Simulation summary

Q: What does r2SCAN meta-GGA give for the (110) Ti₃Al₇ surface (C2/m) (film thickness 7.5 Å)?
A: The density of states within about 0.2 eV of the Fermi level is 0.466 states/eV per atom.